{"compound": "hydroxylated (-111) surface of monoclinic HfO₂, bearing 2.3 terminal and 2.3 bridging OH groups per square nanometre", "system": "reaction O-H* + ZnEt2 → O-ZnEt* + C2H6 (first ligand exchange), 1.31 nm² slab cell", "method": "r2SCAN+rVV10", "d(H–C) at the TS (bond formed) [angstrom]": 1.42, "d(Zn–O) at the TS (bond formed) [angstrom]": 1.98, "d(O–H) at the TS (bond cleaved) [angstrom]": 1.22, "d(Zn–C) at the TS (bond cleaved) [angstrom]": 2.13, "lower limit of the transition-state imaginary frequency [cm-1]": 1070}
{"compound": "Ta⁺ + Br + 2e⁻ channel of gas-phase TaBr electron ionization", "method": "ωB97M-V//ωB97X-D3(BJ)", "remark": "not checked against measurements; a ground state's spin is unsure; an atom's spin-orbit lowering may be too small", "thermodynamic threshold energy at 0 K [eV]": 11.20}
{"compound": "amorphous In-Ga-Zn oxide (In:Ga:Zn = 5:1:3)", "system": "O atom (of those within 4 Å) whose 1s level changes most at an O vacancy holding two H (charge 0)", "method": "HSE06 ΔSCF on r2SCAN geometries", "remark": "not checked against measurements; a learned potential made the glass; some sites include a lasting rearrangement of the glass", "O 1s ⟨ΔEb⟩ over 4 sites (zero at the mean O binding energy of the film without defects) [eV]": -0.10, "XPS binding-energy shift of O 1s from the oxygen average in the defect-free film (lowest value among 4 sites) [eV]": -0.96, "highest O 1s core-level shift among 4 sites, relative to the mean O 1s binding energy of the defect-free film [eV]": 0.42, "1σ spread of the O 1s core-level binding-energy shift over 4 sites [eV]": 0.61}
{"compound": "low-density amorphous InGaZnO₄ (5.24 g/cm³)", "system": "H atom (neighbours Zn at 1.74 Å (which has 3 O), Zn at 1.76 Å (4 O); nearest O at 2.39 and 2.49 Å) with the most spin in its sphere at interstitial H (charge 0; as H on metal; nearest metals Zn at 1.7 Å, Zn at 1.8 Å, In at 3.0 Å, Zn at 3.1 Å and Ga at 3.5 Å)", "method": "HSE06 on r2SCAN geometries", "remark": "a learned potential made the glass; the structure isn't a minimum in HSE06; this form is never the stable one in HSE06", "isotropic ¹H HFCC [MHz]": 853, "principal hyperfine parameter Aii of ¹H (smallest in magnitude) [MHz]": 851, "middle eigenvalue of the ¹H hyperfine matrix (ordered by magnitude) [MHz]": 852, "principal value of A(¹H) with the largest magnitude [MHz]": 856}
{"compound": "a-InGaZnO (In:Ga:Zn = 10:1:1)", "system": "O atom (bonded to 2 In and 1 Ga at 1.88 to 2.40 Å), melt-quench model no. 4, without defects", "method": "HSE06 on r2SCAN geometries", "remark": "such values missed their lab check; a learned potential made the glass", "¹⁷O NMR quadrupolar coupling parameter C_Q [MHz]": 3.88}
{"compound": "Mo(110) with half a monolayer of O adsorbed at three-fold hollows in a (2×1) pattern", "system": "surface Mo atom (bonded to O and 10 Mo, and to O of the adsorbate; 1.1 Å below the adsorbate-free surface's top heavy atom) beside reacted HCOOH (split into CHO2 (on Mo) and H (on O)), surface coverage 0.89 nm⁻²", "method": "RPBE ΔSCF on r2SCAN+rVV10 geometries", "remark": "other products may be lower", "molybdenum 3d5/2 electron binding energy below the Fermi level after calibration against a single experimental peak [eV]": 228.23, "Mo 3d5/2 BE shift from the substrate signal [eV]": 0.34}
{"compound": "aqueous binding of SO₄²⁻ to [Pb(H₂O)₆]²⁺ yielding [Pb(SO₄)(H₂O)₃] + 3 H₂O", "system": "ligand, in any protonation state: sulfate", "method": "ωB97M-V/C-PCM//B3LYP-D4 with no outer waters", "remark": "the same calculation in ωB97M-V/SMD missed its lab check", "log10 K_assoc at T = 25 °C": 15.9}
{"compound": "reaction Ru(acac)2* → Ru(acac)* + acac* on Ru/Si-terminated CsCl-type RuSi(110)", "system": "acac: acetylacetonate", "method": "r2SCAN+rVV10//rev-vdW-DF2", "remark": "this method puts whole depositions too far uphill", "ΔE_rxn (species adsorbed separately) [eV]": 0.51}
{"compound": "bare Cu(111) slab", "system": "reaction HfCl4 → HfCl3* + Cl* at a full inhibitor layer of acetylacetone (enol) (bound by Hacac → C5H7O2* + ½ H2; 2.7 per nm²), lateral cell area: 1.48 nm²", "method": "rev-vdW-DF2//r2SCAN+rVV10", "remark": "not checked against measurements; the inhibitors move aside, over an unknown barrier", "ETS relative to the separated reactants [eV]": -1.52, "Ea from the adsorbed state [eV]": 0.21, "TS energy on the inhibited surface relative to that on the uninhibited surface, each at its best site [eV]": -0.88, "reaction energy to the adsorbed products, relative to the separated reactants [eV]": -2.27}
{"compound": "Al₃Ni₂", "space_group": "P-3m1", "system": "one H atom captured by the Ni monovacancy", "method": "r2SCAN+rVV10 on rescaled r2SCAN geometries", "remark": "not checked against measurements", "log₁₀ cv for 50% H trapping at 100 °C (cv in vacancies per host atom)": -5.3, "log₁₀ cv for 50% H trapping at 400 °C (cv in vacancies per host atom)": -3.3, "log₁₀ cv for 50% H trapping at 800 °C (cv in vacancies per host atom)": -2.3}
{"compound": "normal-density amorphous SiO₂ generated by bond switching", "system": "one Ar atom, bottleneck of one cell, ring = 7 Si + 7 O, d(bottleneck center–nearest atom) = 2.33 Å in the unperturbed host, guest–host d_min = 2.62 Å for Ar···O", "method": "r2SCAN on r2SCAN+rVV10 geometries", "remark": "the same calculation in r2SCAN+rVV10 missed its lab check on average over such films; the glass is a bond-switching model", "overall permeation barrier along the optimal minimum-energy path (MEP) through the glass, referenced to the isolated gas species [eV]": 1.17, "energy barrier for diffusion along the easiest path through the glass (highest point minus lowest-energy site) [eV]": 1.14}
{"compound": "dissociative electron attachment to gas-phase AlCl₃(THF) yielding AlCl₃⁻ and tetrahydrofuran", "system": "thf: tetrahydrofuran", "method": "r2SCAN-D4//ωB97X-D3(BJ)", "remark": "not checked against measurements", "thermodynamic threshold energy at 0 K [eV]": 0.12}
{"compound": "α-Ca", "method": "HSE06 hybrid DFT", "remark": "not checked against measurements", "areal ballistic conductance for transport normal to the (001) plane [×10¹⁵ S/m²]": 0.602, "areal ballistic conductance for transport normal to the (110) plane [×10¹⁵ S/m²]": 0.575, "areal ballistic conductance for transport normal to the (111) plane [×10¹⁵ S/m²]": 0.567, "average Sharvin conductance per unit area over all plane orientations [×10¹⁵ S/m²]": 0.580}
{"compound": "gas-phase reaction Hf(N(CH3)2)3Cp → Hf(CH3NCH2)(N(CH3)2)Cp + HN(CH3)2", "method": "r2SCAN-D4//PBE0-D3(BJ)", "remark": "not checked against measurements", "reaction enthalpy at 298 K [kJ/mol]": 219.5}
{"compound": "gas-phase reaction GaCl(OiPr)2 → GaCl(OiPr) + OiPr", "method": "PBE0-D3(BJ)", "r(Ga-O), leaving ligand, reactant geometry [angstrom]": 1.763, "total Wiberg-Mayer bond order to the leaving ligand": 0.84, "relaxed force constant (1/compliance constant) of the scissile bond [N/m]": 381, "atoms-in-molecules (AIM) charge on the leaving ligand in the reactant [e]": -0.61, "ΔE_elec for dissociation into unrelaxed fragments [kJ/mol]": 369}
{"compound": "(0001)-oriented α-Al₂O₃ with a hydroxylated surface (15.3 bridging OH sites/nm²)", "system": "band of the Al-O stretch of OH bonded to two Al (one mode per cell) at the reacting site after the step O-H* + MoCl5 → O-MoCl4* + HCl, lateral cell size 1.4 nm²", "method": "r2SCAN+rVV10", "remark": "the product may have lower forms; less sure, as it couples to atoms that were held", "contribution of the assigned motion to the band [%]": 60}
{"compound": "a-InGaZnO (In:Ga:Zn = 3:1:2)", "system": "O atom (bonded to 4 In; 3.51 Å from the defect) at an O vacancy (charge 0; the missing O was bonded to 1 In, 2 Ga and 1 Zn; nearest metals In at 1.7 Å, Ga at 2.0 Å, Zn at 2.1 Å, Ga at 2.2 Å and In at 3.7 Å)", "method": "r2SCAN meta-GGA", "remark": "such values missed their lab check; a learned potential made the glass; it may ionize in a larger cell", "¹⁷O NMR quadrupolar coupling parameter C_Q [MHz]": -2.79, "quadrupole asymmetry parameter η": 0.67}
{"compound": "S_Si at the CoSi₂(111)/Ti(0001) coincidence interface (Si-terminated CoSi₂)", "system": "interfacial solute density of one atom per 0.86 nm², 7:12 surface cells in coincidence at 10.9°, titanium layer strained by -2.2% and -2.2%", "method": "r2SCAN meta-GGA", "remark": "this method missed its lab check; an idealized interface, with no sites tried inside the Ti; the partner has distorted; the fracture surfaces are metastable; the host has moments that may be an artifact; the interface was relaxed in a higher electronic state; the conductor would break within itself first", "Rice-Wang change in cleavage work per impurity atom (negative when embrittling), impurity left on the CoSi₂ side of the cleaved interface [eV]": -0.23, "solute effect on work of separation, ΔW_sep per unit area, solute on the CoSi₂ cleavage surface [J/m2]": -0.04}
{"compound": "Ir(111), with a quarter layer of O in fcc hollows (2×2)", "system": "C atom (bonded to 3 H and N; one of 2 alike) of intact adsorbed HNMe2, coverage 0.98 per nm²", "method": "PBEsol ΔSCF on r2SCAN+rVV10 geometries", "remark": "its lab check passed, but had no case like this", "carbon 1s electron binding energy below the Fermi level after calibration against a single experimental peak [eV]": 285.20}
{"compound": "dissociation step *RuCl₂(CO)₃ → *RuCl₂(CO)₂ + *CO on the (0001) facet of Ru", "method": "r2SCAN+rVV10//rev-vdW-DF2", "remark": "this method puts whole depositions too far uphill", "ΔE_rxn (species adsorbed separately) [eV]": -0.75}
{"compound": "interstitial B in a stack of amorphous SiO2 between Ru(0001) electrodes with 1.1 more O per nm²", "system": "1.4 Å from the electrode's outer plane at interface 1, 10.5×10¹³ per cm²", "method": "DFT (PBEsol)", "remark": "one site in one model; not checked against measurements", "formation energy at the electrode's Fermi level (against α-rhombohedral B) [eV]": -1.33}
{"compound": "β-Si3N4", "space_group": "P63/m", "system": "P on Si's site next to a vacancy of N, charge -3, spin 1/2, on the N site with 3 Si at a mean 1.74 Å, about Cs symmetry, nucleus: Si with 4 N at 1.72 to 1.74 Å, 4.52 Å from the atom with the most spin, mean of 2 alike", "method": "HSE06 hybrid DFT", "remark": "its atoms moved far from the named sites; the isotropic part lacks core polarization", "isotropic HFCC of ²⁹Si [MHz]": -15.4, "anisotropic HF interaction constant b for ²⁹Si (defined by A∥ = a + 2b) [MHz]": -1.12}
{"compound": "In₂O₃ in the amorphous state", "system": "O atom (bonded to 3 In; 3.75 Å from the defect) at interstitial H (charge -1; as H on metal; nearest metals In at 1.9 Å, In at 2.0 Å, In at 2.8 Å, In at 2.8 Å and In at 3.1 Å)", "method": "r2SCAN meta-GGA", "remark": "such values missed their lab check; a learned potential made the glass; usually not the lowest form at this charge; includes a lasting rearrangement of the glass", "¹⁷O NMR quadrupolar coupling parameter C_Q [MHz]": 5.36, "quadrupole asymmetry parameter η": 0.26}
{"compound": "reaction SiIN(CH3)2* → N(CH3)2* + SiI* on Si/Ti-terminated C54-TiSi2(131) (axes a < b < c)", "method": "harmonic transition-state theory on optB88-vdW//rev-vdW-DF2", "remark": "the same calculation in rev-vdW-DF2 missed its lab check on barriers; a bond is so stretched that an adsorbate may be little more than its pieces; the barrier may be far too high, as the path may not begin at the reactant's lowest pose", "log10 of the rate constant of the forward reaction in s⁻¹ at 200 °C": -3.8, "log10 of the rate constant of the forward reaction in s⁻¹ at 300 °C": -0.7, "log10 of the rate constant of the forward reaction in s⁻¹ at 400 °C": 1.6}
{"compound": "metal-ferroelectric-metal stack of (001)-oriented P4mm PbTiO₃ and Pt(001) electrodes at zero bias", "system": "17 cation planes thick, ending in PbO, fcc Pt strained to fit the film, abrupt single-domain model, with Sr in place of all the outermost cations at its top interface, polarized toward the top interface, planes counted from the interface that the polarization points away from", "method": "r2SCAN+rVV10", "remark": "not checked against measurements", "layer-resolved out-of-plane cation–anion polar shift (cation layer 13) [angstrom]": 0.30, "layer-resolved out-of-plane cation–anion polar shift (cation layer 14) [angstrom]": 0.24, "layer-resolved out-of-plane cation–anion polar shift (cation layer 15) [angstrom]": 0.31, "layer-resolved out-of-plane cation–anion polar shift (cation layer 16) [angstrom]": 0.21, "layer-resolved out-of-plane cation–anion polar shift (cation layer 17) [angstrom]": 0.26}
{"compound": "isolated neutral Sb–La atom pair", "system": "lowest electronic state found, relative to the separated-atom limit", "method": "scalar-relativistic MP2", "remark": "not checked against measurements; less sure, as one determinant describes the pair poorly", "interaction potential at an internuclear distance of 0.9 Å [eV]": 498.2}
{"compound": "gaseous Fe(CO)3(NMe3)", "system": "name: tricarbonyl(trimethylamine)iron", "method": "r2SCAN-D4//ωB97X-D3(BJ)", "remark": "not checked against measurements; a ground state's spin is unsure", "adiabatic ionisation energy [eV]": 6.94}
{"compound": "reaction Rh(Me-amd)(CO)2(g) + 2 (CH3)2NNH2(g) → Rh(s) + 2 CH3NCH2(g) + 4 HCN(g) + 2 CO(g) + 11/2 H2(g)", "system": "Me-amd: N,N'-dimethylacetamidinate", "method": "ωB97M-V with measured sublimation enthalpies", "remark": "this method missed its lab check", "ΔH_298K for the reaction [eV]": 5.67}
{"compound": "gaseous Si(allyl)F3", "method": "PBE0-D3(BJ)", "dipole moment [D]": 2.24, "orbital energy of the HOMO [eV]": -7.76, "calculated HOMO-LUMO separation [eV]": 7.41, "ZPE [kJ/mol]": 210.6, "standard molar entropy at 298 K [J/(mol K)]": 376, "strongest IR band position (harmonic) [cm-1]": 971}
{"compound": "Al₃O₃N in the amorphous state", "system": "reaction Al-N + H2O → Al-OH + H-N of one molecule with one Al-N bond, scission of one typical 1.78 Å bond, first shell of attacked Al: 2 O + 2 N, of departing N: 4 Al, Al–N–Al angles involving this bond 94°, 110° and 116°", "method": "r2SCAN+rVV10", "remark": "barely checked against measurements; a learned potential made the glass; other bonds change too; probably about 0.2 eV too low, to judge by coupled cluster on molecules; the search is unsure in glasses with a metal; the attacked bond doesn't fully break; a higher saddle may lie on the way", "energy of the activated complex relative to the free gas and the bare glass [eV]": 1.52, "reaction barrier measured from the molecule's most stable state beside the bond [eV]": 1.17}
{"compound": "gas-phase dissociative ionization e⁻ + BMe2(OEt) → BMe2 + OEt⁺ (rearranged) + 2 e⁻", "method": "r2SCAN-D4//ωB97X-D3(BJ)", "remark": "not checked against measurements", "thermodynamic threshold energy at 0 K [eV]": 11.89}
{"compound": "isolated neutral Sr–Re atom pair", "system": "lowest electronic state found, head-on collision, vs. center-of-mass energy", "method": "scalar-relativistic PBE0", "remark": "not checked against measurements; lacks spin-orbit coupling, which matters here", "minimum approach distance at an energy of 1 eV [angstrom]": 2.127, "minimum approach distance at an energy of 3 eV [angstrom]": 1.928, "minimum approach distance at an energy of 10 eV [angstrom]": 1.683, "minimum approach distance at an energy of 30 eV [angstrom]": 1.447, "minimum approach distance at an energy of 100 eV [angstrom]": 1.180}